First-principles data

When orthorhombic Zr3Nb2WN6 [#65] is calculated with PBEsol, the calculated band gap is 0.0 eV.

When monoclinic GaAl5N6 [#6] is calculated with PBEsol, the calculated band gap is 3.1 eV.

We ran LDA on TiInP2 [P4/mmm] and found that its calculated band gap is 0.0 eV.

We ran mBJ on cubic CdSe [#216] (on the lattice of CdS) and found that its calculated band gap is 2.1 eV. In experiments on unstrained CdSe (sphalerite, F-43m), the band gap is 1.7 eV (300 K, direct).